{"formula": "SiCl* + H* → HCl* + Si* on Mo(321)", "xc": "RPBE//rev-vdW-DF2", "remark": "not checked against measurements", "energy of reaction with all species adsorbed separately [eV]": 1.53}